Within HSE06 hybrid DFT, the Ba1 F6 Zr1(201) surface (Cmme) (terminated by 4 F, with 2 F beneath, from the bulk band edges) is found to have an IP of 10.1 eV.
Within r2SCAN+rVV10, the Ag1 Cd2 Ga1 S2 Se2(010) surface (Cm) (Ag1 Cd2 Ga1 S2 Se2-terminated, with Ag1 Cd2 Ga1 S2 Se2 beneath) is found to have an Ag surface-atom displacement along the outward normal, referenced to the slab center of -0.65 angstrom and a Ga surface-atom displacement along the outward normal, referenced to the slab center of -0.67 angstrom.
Within r2SCAN with HSE06 band edges, Co substituting for Si in 2H-SiC (P63mc) is found to have a (+/0) defect level above the top of the valence band of 1.25 eV, a (+/0) defect level below the bottom of the conduction band of 1.92 eV, a (0/-) defect level above the top of the valence band of 1.66 eV, a (0/-) defect level below the bottom of the conduction band of 1.51 eV, a (-/2-) defect level above the top of the valence band of 2.09 eV and a (-/2-) defect level below the bottom of the conduction band of 1.07 eV.
Within r2SCAN meta-GGA, the Ge_Ta + Ta_Ge antisite pair in Ge3 Ta5 (I4/mcm) (charge: 0) is found to have a total energy change on exchanging the positions of two nearby atoms of 3.35 eV.